Computed values

Q: What does r²SCAN give for GaN (space group P63mc) doped with 2.7×10²¹ cm⁻³ F (6.25% of the N sublattice) (periodic array of neutral dopants, at the undoped r2SCAN lattice, site symmetry m) (remark: not checked against measurements; another form is close in energy, and other methods may prefer it)?
A: The c-axis lattice strain upon cell relaxation is 1.046 %, the in-plane lattice strain (⊥ c) on relaxing the cell is 0.118 %, the Δa/a per unit doping concentration is 1.56 Å^3 and the calculated lattice-strain contribution to the doping-induced band gap change is -0.116 eV.